Calculated properties

Calculations on La5YAu4Zn2 (I4mm) with r2SCAN+SOC yield a volume of 26 Å3/atom.
With DFT-PBEsol, we obtain for Zn$_{4}$InGaO$_{7}$ (P6$_{3}$/mmc, hexagonal) (biaxially strained by -2.4% in the (11$\bar{2}$0) plane) (remark: doubtful) a static dielectric constant of 11.
Calculations on Ni2As (P4/nmm) with r2SCAN+rVV10 yield a formation energy from the elements of -0.2 eV per atom.
With MACE-MPA-0 (machine-learned potential), we obtain for BaCdIn$_{3}$ (I$\bar{4}$m2, tetragonal) a formation energy from the elements of -0.4 eV per atom.
Calculations on Na$_{2}$LaO$_{6}$I (R$\bar{3}$, rhombohedral) ((11$\bar{2}$0) plane strained biaxially by +2%, remaining dimensions unchanged) with DFT-PBEsol yield a strain energy per atom of 7.046 meV per atom and an average in-plane stress (tensile positive) of 3.878 GPa.
Calculations on YGaSe$_{2}$ (Pm, monoclinic) with MACE-MPA-0 (machine-learned potential) yield a formation energy from the elements of -1.3 eV per atom.
With DFT-r2SCAN, we obtain for Nb$_{4}$Pt (C2/m, monoclinic) a mean Nb–neighbor distance (14 nearest neighbors) of 3.007 Å.
Calculations on Ti$_{2}$ZnGe (I4/mmm, tetragonal) with DFT-r2SCAN yield a volume of 15 Å3/atom.
Calculations on HgPbCl$_{6}$ (R$\bar{3}$, rhombohedral) with optB88-vdW yield an elastic stiffness constant C$_{33}$ of 44.41 GPa, an elastic stiffness constant C$_{44}$ of 9.91 GPa, a Poisson's ratio (Voigt–Reuss–Hill average) of 0.352, an aggregate compressional wave velocity V$_{P}$ of 2.929 km s⁻¹, a shear sound speed (polycrystalline) of 1.399 km s⁻¹ and a Debye temperature from elastic constants of 156.7 K.
With DFT-PBEsol, we obtain for KIF2 (P63/mmc) (+3% biaxial strain in the (10-10) plane) a theoretical lowest direct bandgap of 1.463 eV.
With DFT-HSE06, we obtain for Ga$_{4}$GeP$_{2}$Se (I$\bar{4}$2m, tetragonal) a theoretical lowest direct bandgap of 1.757 eV and a direction-averaged hole mass m$_{h}$ (harmonic mean) of 0.206 m₀.
With DFT-PBEsol, we obtain for Lu$_{2}$BiAsO$_{8}$ (C2, monoclinic) (biaxially strained by -1.2% in the (001) plane) a theoretical E$_{gap}$ of 1.4 eV.
With DD-PBE0, we obtain for CaRuCdH$_{6}$ (Cm, monoclinic) a theoretical E$_{gap}$ of 4.2 eV.
With r2SCAN+rVV10, we obtain for MgZnIn4O8 (F-43m) (-1.5% uniaxial strain along [111]) a strain energy per atom of 1.741 meV per atom and a uniaxial tensile stress (negative in compression) of -2.915 GPa.
Calculations on CoPdNi$_{4}$ (P3m1, trigonal) (+2.4% [11$\bar{2}$0] uniaxial strain) with SCAN+rVV10 yield a density of states within about 0.2 eV of the Fermi energy of 1.090 states/eV per atom, a degree of spin polarisation around E$_{F}$ of -71.62 % and a maximum local spin moment of 1.996 μ_B.
Calculations on Ti2WNi (Fm-3m) (+1% uniaxial strain along [001]) with EAM (force field) (remark: without LO-TO splitting) yield an ω$_{max}$(Γ) of 249 1/cm.
Calculations on LaTa2Ge2 (I4/mmm) with DFT-PBEsol yield a theoretical E$_{gap}$ of 0.0 eV.
Calculations on HfTiWSi$_{6}$ (P2, monoclinic) with DFT-PBEsol (remark: without LO-TO splitting) yield an ω$_{max}$(Γ) of 415 1/cm.
Calculations on Mg2SiTe4 (I-42m) with WC yield a theoretical lowest direct bandgap of 1.918 eV.
Calculations on CrTiCoSi (F$\bar{4}$3m, cubic) with DFT-r2SCAN (remark: doubtful: the run may have ended in a false, metastable or unconverged electronic or spin state) yield a lowest zone-center optical phonon frequency (negative if imaginary) of 150.6 1/cm.
Calculations on Cs$_{2}$PbH$_{4}$ (I4/mmm, tetragonal) with sX-LDA yield a volume of 22 Å3/atom.
With DFT-r2SCAN, we obtain for CeFeGe$_{3}$ (I4mm, tetragonal) (under 2.5 GPa) a unit-cell parameter a of 4.231 Å, a lattice parameter c of 9.811 Å, a density of 7.824 g cm⁻³, a mean nearest-neighbor separation of 2.419 Å, a shortest Fe–neighbor distance in the first coordination shell of 2.228 Å and a longest Fe–X distance (X = first-shell neighbor) of 2.299 Å. In the lab, CeFeGe3 (BaNiSn3 type, I4mm) at ambient pressure shows a = 4.332 Å.
With vdW-DF-cx, we obtain for TaNbMo$_{3}$ (R3m, rhombohedral) a formation energy from the elements of -0.1 eV per atom.
Calculations on Po$_{3}$SeS$_{5}$ (P1, triclinic) with optB86b-vdW yield an effective mass of electrons of 0.30 m₀.
Calculations on La$_{2}$YFe$_{3}$Si$_{6}$ (C2/m, monoclinic) with vdW-DF3-opt1 yield a theoretical E$_{gap}$ of 0.0 eV.
Calculations on TaNbCSn (P-3m1) (on the lattice of VNbCSn) with DFT-r2SCAN yield a ρ(300 K) of 14 μΩ cm.
With PBEsol+D3(BJ), we obtain for ordered AlAs$_{0.8}$Sb$_{0.2}$ (Imm2, orthorhombic) (at the lattice parameters of Ga$_{5}$As$_{4}$Sb) a theoretical lowest direct bandgap of 0.819 eV.
Calculations on ordered In$_{0.6}$Ga$_{0.4}$P$_{0.4}$Sb$_{0.6}$ (R3m, rhombohedral) (-1% [0001] uniaxial strain) with DFT-PBEsol yield a volume of 28 Å3/atom.
With DFT (LDA), we obtain for BaCu$_{4}$As$_{2}$ (R$\bar{3}$m, rhombohedral) a formation energy from the elements of -0.4 eV per atom.
Calculations on NbMoNiAl (F$\bar{4}$3m, cubic) with DFT-PBEsol yield an elastic stiffness constant C$_{44}$ of 66.45 GPa, a Poisson's ratio (Voigt–Reuss–Hill average) of 0.353, an aggregate compressional wave velocity V$_{P}$ of 5.902 km s⁻¹, a shear sound speed (polycrystalline) of 2.815 km s⁻¹ and a Debye temperature from elastic constants of 386.9 K.
With DFT-HSE06, we obtain for CoI3 (R-3) (at 6 GPa) a theoretical lowest direct bandgap of 1.536 eV.
Calculations on LuInSe2 (Cm) with DFT-r2SCAN (remark: doubtful) yield an effective mass of electrons of 0.41 m₀.